DFT results

Calculations on an ordered monolayer of the phosphonic acid C10H6F17O3P (R-PO(OH)2 → RPO3H* + ½ H2, R = 1H,1H,2H,2H-perfluorodecyl) on Cu(110) (clean surface) (Γ = 2.79 molecules nm⁻², 1/cell) with rev-vdW-DF2 (remark: not checked against measurements) yield a φ (uncoated substrate) of 4.72 eV.

Calculations on the band of the symmetric N-C stretch of CH3 bonded to N (the lower in wavenumber of 2 such; one mode per cell) at the reacting site after the step Hf(NMe2)4 → Hf(NMe2)3* + NMe2* on clean Ge(100)-p(2×2) with buckled dimers (1.3 nm² per periodic cell) with r²SCAN+rVV10 (remark: not checked against measurements; the product may have lower forms) yield an IR intensity per cell with the field normal to the surface of 1.8 km/mol.

With PBEsol (partly with r²SCAN force constants) + T-matrix and Boltzmann transport, we obtain for As replacing O in rutile tin dioxide in P42/mnm (q = +3, As relaxed into a vacancy–As_i-like complex, phonon–electron scattering omitted, n_def = 1 × 10^20 cm^-3, directional avg.) (remark: the same calculation in r2SCAN missed its lab check on dopants that give free carriers; the defect's scattering is probably a little low) a decrease in the lattice contribution to the thermal conductivity at 300 K of 55 % and an additional thermal resistivity at 300 K of 31 m K/kW.

Calculations on Si-Si bond oxidation by H2O2 with F⁻ ions in aqueous solution, SiF3-SiH3 cluster model of silicon (stepwise oxidation by 1 molar preassociated etchant with 3 added explicit waters) with r²SCAN-D4/SMD//B3LYP-D4 (remark: this method missed its lab check) yield a free energy of activation ΔG_act (25 °C, max. rise from reactants or any prior minimum) of 34.5 kJ mol⁻¹ and a log10(k_Eyring/s⁻¹) per bond at 25 °C with 1 mol/L pre-associated etchant of 6.7.

Calculations on amorphous Ti30W45N25 (melt-quenched, atoms at rest) with PBEsol + Kubo-Greenwood (remark: the same calculation in r2SCAN missed its lab check on glasses; its elements have begun to separate, so it may depend on the cell's size; a learned potential made the glass) yield a ρ_0 of 173 μΩ·cm.

With r²SCAN+rVV10 on rescaled r²SCAN geometries, we obtain for sulfur trapped by the cobalt vacancy in cobalt monosilicide in P213 (S coordinated by 3 Co and 5 Si, vacancy formation energy included, S referenced to S2 gas and removed Co to elemental Co) (remark: not checked against measurements) a solution energy E_sol excluding zero-point energy of 4.34 eV and an energy of dissolution (r2SCAN ZPVE included) of 4.38 eV.

Calculations on the Mg-Mg pair (Mg_Al–Mg_Al) in α-alumina (charge -1, spin 1/2, about C1 symmetry, nucleus: Al with 6 O at 1.83 to 1.95 Å, 1.95 Å from the atom with the most spin) with PBEsol on HSE06 geometries (remark: the isotropic part lacks core polarization) yield an a_iso(²⁷Al) of -10.4 MHz and a ²⁷Al dipolar hyperfine coupling b (A_∥ = a_iso + 2b) of 0.48 MHz.

With r2SCAN, we obtain for the F-for-O substitution in amorphous In-Ga oxide with 1 In to every 2 Ga (in place of an O atom that was bonded to four Ga atoms at 1.88, 1.94, 2.03 and 2.07 Å) (remark: a learned potential made the glass; not checked against measurements; one site in one model) a Fermi level, counted upwards from the conduction band minimum, at which the ion takes two electrons and parts into a neutral O vacancy and a distant ion (charge +1) of 0.52 eV.

With PBEsol, we obtain for Hf0.5Zr0.5O2 in the tetragonal P42/nmc structure with Y replacing 3.12% of the cations and F replacing 1.56% of the anions (unstressed, disorder represented by a single Zr16Hf15YO63F quasirandom cell) (remark: the same calculation in r2SCAN+rVV10 missed its lab check) an energy relative to the polar orthorhombic Pca2_1 phase of 49.2 meV per formula unit.

Calculations on the reaction CHC(CH)N* → CHCCH* + N* on Co/Si-terminated CoSi2(110) with rev-vdW-DF2 (remark: not checked against measurements) yield a ΔE_rxn (species adsorbed separately) of 1.44 eV.

Calculations on an O atom (bonded to 1 In, 1 Ga and 1 Zn; 2.96 Å from the defect) at an O vacancy (charge +2; the missing O was bonded to 1 In, 1 Ga and 1 Zn; nearest metals Ga at 2.2 Å, In at 2.5 Å, Zn at 2.6 Å, In at 3.1 Å and Ga at 3.5 Å) in amorphous indium gallium zinc oxide with an atomic ratio of In:Ga:Zn = 3:2:1 with LAK on r²SCAN geometries (remark: such values missed their lab check; a learned potential made the glass) yield a ¹⁷O quadrupolar coupling constant C_Q of 4.03 MHz.

With HSE06, we obtain for Hf on Al's site next to Ti on Al's site in wurtzite AlN in P63mc (charge +1, spin 1/2, about Cs symmetry, nucleus: Al with 4 N at 1.87 to 1.91 Å, 2.96 Å from the atom with the most spin, mean of 2 alike) a quadrupole coupling constant C_Q(²⁷Al) of 3.61 MHz, an asymmetry parameter η of 0.83 and a Voronoi atomic spin population ρ of 0.003 electrons.